Crystal; Symmetry; Method; Result
ScNiRhCu; Pmmm; r2SCAN meta-GGA; "interband contribution to ε2 at 0.5 eV 36; interband contribution to ε2 at 0.75 eV 20; interband contribution to ε2 at 1 eV 23; interband contribution to ε2 at 1.25 eV 16; interband contribution to ε2 at 1.5 eV 22; interband contribution to ε2 at 2 eV 31"
LiAcPt₂Sn₂; P3̄m1; r2SCAN meta-GGA; "interband contribution to ε2 at 3 eV 9.6; interband contribution to ε2 at 5 eV 7.0"